Computed values

When a (201) slab of Ta3Ge2 (tantalum germanide) (space group #127) is calculated with DFT-r2SCAN, the workfunction is 4.47 eV. We ran DFT-r2SCAN on a (100) slab of PdTe (palladium monotelluride) (space group #84) and found that its workfunction is 4.98 eV. We ran DFT-r2SCAN on a (131) slab of Fe5Ni intermetallic (space group #65) and found that its workfunction is 4.79 eV. When the (110) surface of PdCdSb (space group F-43m) is calculated with DFT-r2SCAN, the workfunction is 4.61 eV. When a (001) slab of Pd4B (palladium boride) (space group #15) is calculated with DFT-r2SCAN, the workfunction is 5.01 eV. When the Ag2Te2Se (101) surface (space group #166) is calculated with r²SCAN+rVV10, the workfunction is 4.84 eV. We ran DFT-r2SCAN on a (110) slab of CaAg2Au intermetallic (space group #139) and found that its workfunction is 3.61 eV. We ran r²SCAN+rVV10 on a (331) slab of PaScTc2 intermetallic (space group #225) and found that its workfunction is 3.55 eV. When a (131) slab of La2YO3 (lanthanum yttrium oxide) (space group #12) is calculated with r²SCAN+rVV10, the workfunction is 2.82 eV. When the Hf4C3N (100) surface (space group #139) is calculated with DFT-r2SCAN, the workfunction is 3.31 eV. We ran r²SCAN+rVV10 on the (100) surface of Sc3InS (space group Pnma) and found that its workfunction is 2.49 eV. When a (010) slab of La2Al2Sn intermetallic (space group #63) is calculated with DFT-r2SCAN, the workfunction is 2.15 eV. When the B2 IrAl (221) surface is calculated with DFT-PBEsol, the workfunction is 4.85 eV. When the (401) surface of Cu7Ge (space group P21/m) is calculated with DFT-r2SCAN, the workfunction is 4.78 eV. When the InAsSe (001) surface (space group #12) is calculated with r²SCAN+rVV10, the workfunction is 5.24 eV. When a (131) slab of TmAuAl2 intermetallic (space group #63) is calculated with DFT-r2SCAN, the workfunction is 4.12 eV. When a (20-21) slab of CaPd2Au3 intermetallic (space group #191) is calculated with DFT-r2SCAN, the workfunction is 4.29 eV. When a (100) slab of Sr (strontium) (space group #225) is calculated with vdW-DF3-opt2, the workfunction is 2.65 eV. Experimentally, Sr (Fm-3m) has a work function of 2.6 eV (value at 0 K). We ran DFT-r2SCAN on a (101) slab of Ta2NbPd3 intermetallic (space group #51) and found that its workfunction is 4.44 eV. We ran DFT-r2SCAN on the (21-30) surface of YSi2 (space group P6/mmm) and found that its workfunction is 4.05 eV. As measured, YSi2 (phase not stated) has a work function of 3.26 eV. When the (001) surface of TaRu2 (space group Pnma) is calculated with DFT-r2SCAN, the workfunction is 4.43 eV. When a (20-1) slab of SrYPd2 intermetallic (space group #11) is calculated with r²SCAN+rVV10, the workfunction is 2.87 eV. We ran r²SCAN+rVV10 on a (130) slab of ScCuIn2 intermetallic (space group #63) and found that its workfunction is 4.13 eV. We ran r²SCAN+rVV10 on the (01-13) surface of Nb2C (space group P-3m1) and found that its workfunction is 3.94 eV. When a (301) slab of La3AuO (lanthanum gold oxide) (space group #62) is calculated with DFT-r2SCAN, the workfunction is 2.68 eV. We ran DFT-r2SCAN on a (110) slab of Ca2MgCu2 intermetallic (space group #15) and found that its workfunction is 2.79 eV. We ran DFT-r2SCAN on a (11-20) slab of Li3Ag3Sn2 intermetallic (space group #160) and found that its workfunction is 4.09 eV. When a (100) slab of V4Zn5 intermetallic (space group #139) is calculated with DFT-r2SCAN, the workfunction is 3.59 eV. When a (111) slab of ZrCuZn5 intermetallic (space group #123) is calculated with DFT-r2SCAN, the workfunction is 4.02 eV. We ran DFT-PBEsol on a (1-21) slab of Pd13Al2 intermetallic (space group #2) and found that its workfunction is 5.18 eV. When a (105) slab of Zr2Ag intermetallic (space group #139) is calculated with r²SCAN+rVV10, the workfunction is 3.84 eV. We ran DFT-r2SCAN on the (10-10) surface of Ca3Cu8Sn4 (space group P63mc) and found that its workfunction is 2.90 eV.